DFT results

CdZn₂Te₃ in #156 was studied in SevenNet-0 (machine-learned potential), where its volume equals 31.7 Å3/atom.